DFT results

GGA-PBEsol run on CuAg9 (C2/m, #12) finished: E_f = 0.0 eV atom⁻¹
PET-OMat-S (machine-learned potential) run on Al4CuAg2 (Imm2, #44) finished: E_f = 0.0 eV atom⁻¹
r2SCAN+D3(BJ)-ATM run on Cu2MgGeTe4 (I-42m, #121), Pd replacing Cu, 1 in 8 finished: calculated largest energy gap near the Fermi level = 0.217 eV, calculated gap between the highest occupied and lowest unoccupied levels = 0.000 eV
r2SCAN+rVV10 run on AgS2 (Fmmm) finished: N(E) within ~0.2 eV of EF = 0.141 states/eV per atom